{"compound": "gas-phase reaction ZnMe(OH) → ZnMe + OH", "method": "r²SCAN-D4//PBE0-D3(BJ)", "remark": "not checked against measurements", "DH_298 (bond dissociation enthalpy) [kJ mol⁻¹]": 417.0}
{"compound": "gas-phase reaction Al(NHMe)3 → Al(NHMe)2 + NHMe", "method": "CCSD(T)//PBE0-D3(BJ)", "remark": "not checked against measurements", "DH_298 (bond dissociation enthalpy) [kJ mol⁻¹]": 411.7}